Computed values

## Be7FeAl8Si8N24 [P1]
r²SCAN results
remark: the magnetic order is undecided
net moment: 0.08 μB/atom